First-principles data

Q: What does r2SCAN give for Cd substituting for In (next to 8 In and 4 Y) in YScIn6 [P4/mmm] (1 in 24)?
A: The length of lattice vector a is 4.552 Å, the lattice constant c is 9.088 Å, the average distance from the impurity site to the 12 nearest atoms is 3.239 Å and the per-atom volume change ΔV/V_0 is -0.477 %.

Task: estimate the r2SCAN result for HfGe3O8 [P2/m].
Answer: length of lattice vector a 4.510 Å, b 2.964 Å and lattice constant c 9.075 Å

Q: What does r2SCAN give for the Lu_Pt defect (site 2 of 3) in tetragonal Pt3Al [P4/mbm] (sublattice concentration 1/24)?
A: The length of lattice vector a is 5.484 Å, the lattice constant c is 7.995 Å, the average distance from the impurity site to the 13 nearest atoms is 2.883 Å and the per-atom volume change ΔV/V_0 is 1.935 %.

Q: What does r2SCAN give for the Cu_Nb defect in niobium telluride Nb3Te4 [P6_3/m] (sublattice concentration 1/12)?
A: The length of lattice vector a is 10.84 Å, the lattice constant c is 3.737 Å, the average distance from the impurity site to the 8 nearest atoms is 2.938 Å and the per-atom volume change ΔV/V_0 is 1.293 %.

Task: estimate the r2SCAN result for the Co_Pt defect (site 1 of 2) in Cr-Pt compound CrPt3 [I4/mmm] (sublattice concentration 1/24).
Answer: length of lattice vector a 3.878 Å, lattice constant c 7.834 Å, average distance from the impurity site to the 12 nearest atoms 2.714 Å and per-atom volume change ΔV/V_0 -0.611 %

Q: What does HSE06 give for the magnesium tantalum nitride Mg2TaN3 [C2/c]?
A: The length of lattice vector a is 9.456 Å, the b is 6.156 Å, the lattice constant c is 5.674 Å, the theoretical density is 6.152 g/cc, the average nearest-neighbor distance is 2.005 Å and the conventional-cell β is 117.4 degrees.

Q: What does r2SCAN give for Cd5Hg3Te8 [Cm]?
A: The length of lattice vector a is 30.41 Å, the b is 4.644 Å and the lattice constant c is 8.041 Å.

Task: estimate the HSE06 result for Au substituting for Si in K2NiF4-type Ca2SiO4 [I4/mmm] (1 in 5).
Answer: length of lattice vector a 3.677 Å, lattice constant c 11.60 Å, average distance from the impurity site to the 6 nearest atoms 2.014 Å and per-atom volume change ΔV/V_0 6.038 %

Task: estimate the PBEsol result for a (10-10) film of BaSr2Au6 (about 7 Å thick ({11-20} on the underlying hexagonal axes)).
Answer: length of lattice vector a 3.896 Å, b 8.221 Å, average nearest-neighbor distance 2.900 Å and thickness excluding van der Waals radii 4.744 Å

Q: What does r2SCAN give for the Pb_In defect in D019 Ti3In (sublattice concentration 1/6)?
A: The length of lattice vector a is 5.911 Å, the lattice constant c is 4.772 Å, the average distance from the impurity site to the 12 nearest atoms is 2.967 Å and the per-atom volume change ΔV/V_0 is 0.412 %.

Q: What does PBEsol give for the Fe-Rh-Co compound FeRh2Co [I-4m2]?
A: The length of lattice vector a is 3.639 Å, the lattice constant c is 7.386 Å, the theoretical density is 10.88 g/cc, the average nearest-neighbor distance is 2.573 Å and the shortest nearest-neighbor distance is 2.573 Å.

Q: What does PBEsol give for yttrium hexaboride [Pm-3m]?
A: The length of lattice vector a is 4.078 Å.
Experimentally, YB6 (Pm-3m) has a = 4.08 Å (CaB6 type).

Q: What does HSE06 give for the sodium gold chloride Na5AuCl4 [C2/m]?
A: The length of lattice vector a is 13.55 Å, the b is 4.005 Å, the lattice constant c is 10.03 Å, the theoretical density is 3.183 g/cc, the average nearest-neighbor distance is 2.804 Å and the conventional-cell β is 119.6 degrees.

Q: What does r2SCAN give for vanadium substituting for Te (site 1 of 2) in YAgTe2O8 [I-4] (sublattice concentration 1/8)?
A: The length of lattice vector a is 5.230 Å, the lattice constant c is 11.34 Å, the average distance from the impurity site to the 4 nearest atoms is 1.740 Å and the per-atom volume change ΔV/V_0 is -1.839 %.

Task: estimate the r2SCAN result for the Y-Zr-Ru compound YZr4Ru5 [P4/mmm].
Answer: length of lattice vector a 3.279 Å and lattice constant c 16.54 Å

Task: estimate the r2SCAN result for the platinum telluride PtTe5 [P2/m].
Answer: length of lattice vector a 5.212 Å, b 4.129 Å, lattice constant c 8.401 Å, theoretical density 7.651 g/cc, average nearest-neighbor distance 2.776 Å and mean interatomic distance between platinum and its 6 nearest neighbouring atoms 2.727 Å

Task: estimate the r2SCAN result for Cu substituting for Ni in Ra2IrNiO6 [Fm-3m] (1 in 4).
Answer: length of lattice vector a 8.169 Å and per-atom volume change ΔV/V_0 0.335 %

Task: estimate the r2SCAN result for the Re_Ta defect in hexagonal tantalum disilicide (sublattice concentration 1/18).
Answer: length of lattice vector a 4.760 Å, lattice constant c 6.557 Å, average distance from the impurity site to the 10 nearest atoms 2.671 Å and per-atom volume change ΔV/V_0 -0.664 %

Task: estimate the r2SCAN result for the indium telluride In2Te [P-3m1].
Answer: length of lattice vector a 4.451 Å, lattice constant c 5.475 Å, theoretical density 6.316 g/cc, average nearest-neighbor distance 3.133 Å and shortest nearest-neighbor distance 3.133 Å
Measurements on In2Te (phase not stated) find a density of 6.47 g/cm³.

Task: estimate the r2SCAN result for the silver indium gallium selenide Ag3In2GaSe6 [C2].
Answer: length of lattice vector a 8.626 Å, b 11.58 Å, lattice constant c 13.65 Å and conventional-cell β 108.4 degrees

Q: What does r2SCAN give for the B_Ge defect in BaSrGeS4 [P2_1/m] (doped with 25% boron)?
A: The length of lattice vector a is 6.760 Å, the b is 6.583 Å, the lattice constant c is 8.605 Å, the average distance from the impurity site to the 4 nearest atoms is 1.958 Å and the per-atom volume change ΔV/V_0 is -3.168 %.

Q: What does r2SCAN give for the Sr_Ca defect (4-fold site) in Ca-Ga compound Ca5Ga3 [Fmmm] (sublattice concentration 1/20)?
A: The length of lattice vector a is 11.23 Å, the b is 11.23 Å, the lattice constant c is 14.90 Å, the average distance from the impurity site to the 4 nearest atoms is 3.273 Å and the per-atom volume change ΔV/V_0 is 0.807 %.

Q: What does r2SCAN give for the Mn_V defect (site 1 of 2) in V-Cr compound V3Cr5 [Cmmm] (sublattice concentration 1/12)?
A: The length of lattice vector a is 5.744 Å, the b is 8.122 Å, the lattice constant c is 4.060 Å, the average distance from the impurity site to the 8 nearest atoms is 2.465 Å and the per-atom volume change ΔV/V_0 is -0.656 %.

Task: estimate the r2SCAN result for the Ti_Pd defect (site 2 of 2) in α-NbPd3 (sublattice concentration 1/27).
Answer: length of lattice vector a 3.903 Å, lattice constant c 8.063 Å, average distance from the impurity site to the 12 nearest atoms 2.789 Å and per-atom volume change ΔV/V_0 0.549 %

Task: estimate the r2SCAN result for the Pt-Ni-Al compound Pt3NiAl2 [C2/m].
Answer: length of lattice vector a 3.900 Å, b 11.83 Å and lattice constant c 3.572 Å

Task: estimate the PBEsol result for the Hg_Ga defect in D03 Fe3Ga (doped with 25% mercury).
Answer: length of lattice vector a 5.741 Å, average distance from the impurity site to the 8 nearest atoms 2.575 Å and per-atom volume change ΔV/V_0 4.021 %

Q: What does r2SCAN give for the vanadium boride V3B4 [C2/m]?
A: The length of lattice vector a is 4.238 Å, the b is 13.16 Å, the lattice constant c is 2.967 Å, the theoretical density is 5.514 g/cc, the average nearest-neighbor distance is 1.951 Å and the mean interatomic distance between vanadium and its 7 nearest neighbouring atoms is 2.249 Å.
In experiments on V3B4 (D7b, Mn3B4 type, Immm), the density is 5.44 g/cm³ (X-ray density).

Task: estimate the r2SCAN result for Al substituting for Zn in Ba2ZnNAs [P21/m] (1 in 8).
Answer: length of lattice vector a 7.168 Å, b 4.178 Å, lattice constant c 9.238 Å, average nearest-neighbor distance at the doped site 1.797 Å and per-atom volume change ΔV/V_0 0.244 %

Q: What does r2SCAN give for half-Heusler NaCdAs?
A: The length of lattice vector a is 6.551 Å.

Q: What does r2SCAN+D3(BJ) give for the Sb_W defect (site 2 of 2) in Nb2W2S7Te [P3m1] (sublattice concentration 1/6)?
A: The length of lattice vector a is 3.348 Å, the lattice constant c is 24.86 Å, the average distance from the impurity site to the 6 nearest atoms is 2.641 Å and the per-atom volume change ΔV/V_0 is 3.461 %.

Q: What does r2SCAN give for the manganese zinc carbide Mn2ZnC [P6_3/mmc]?
A: The length of lattice vector a is 2.863 Å, the lattice constant c is 12.73 Å, the theoretical density is 6.880 g/cc, the average nearest-neighbor distance is 2.148 Å and the shortest nearest-neighbor distance is 1.971 Å.

Q: What does r2SCAN give for Co substituting for Ni in ZrIr2Ni [P4/mmm] (1 in 8)?
A: The length of lattice vector a is 3.927 Å, the lattice constant c is 3.813 Å, the average distance from the impurity site to the 12 nearest atoms is 2.744 Å and the per-atom volume change ΔV/V_0 is -0.106 %.